{"formula": "TiCa3CAs2", "sg": "P-6m2, No. 187", "xc": "PBE", "formation energy [eV per atom]": -0.39}
{"formula": "AlGa2N3", "sg": "P3m1, No. 156", "case": "P3m1 ordering, 17% unlike pairs", "xc": "PET-OMAD-S (machine-learned potential)", "formation energy [eV per atom]": -0.90}
{"formula": "SnGe", "sg": "P6_3/mmc, No. 194", "xc": "PBEsol", "remark": "doubtful: it relaxed to a cell whose proportions differ from the given one's by over 8%", "formation energy [eV per atom]": 0.15}
{"formula": "GaIn3", "sg": "Cmmm, No. 65", "xc": "PBE", "formation energy [eV per atom]": 0.02}
{"formula": "SnPbO2", "sg": "R3m, No. 160", "xc": "PBE", "formation energy [eV per atom]": -0.99}
{"formula": "Na6GeSe", "sg": "P-6m2", "xc": "LDA", "formation energy [eV per atom]": -0.37}
{"formula": "Bi6GaTl5", "sg": "I4/mmm, No. 139", "xc": "PBEsol", "formation energy [eV per atom]": 0.06}
{"formula": "BiNbK2O6", "sg": "Fm-3m, No. 225", "xc": "PBEsol", "formation energy [eV per atom]": -1.91}
{"formula": "ZnIn2PbO6", "sg": "P-6m2", "xc": "r2SCAN", "formation energy [eV per atom]": -1.36}
{"formula": "Ti2CaBaO6", "sg": "Pm, No. 6", "xc": "r2SCAN", "remark": "doubtful: it includes the strain energy of another functional's geometry", "formation energy [eV per atom]": -3.39}
{"formula": "NiCu5O8", "sg": "R-3m, No. 166", "xc": "PBE", "remark": "doubtful", "formation energy [eV per atom]": -0.54}
{"formula": "In8P3As5", "sg": "Pm, No. 6", "case": "Pm ordering, 54% unlike pairs", "xc": "PBEsol", "formation energy [eV per atom]": -0.20}